DFT results

r²SCAN+rVV10 run on Cs₂PbBr₄Cl₂ [I4/mmm] finished: V/N = 34.1 A^3/atom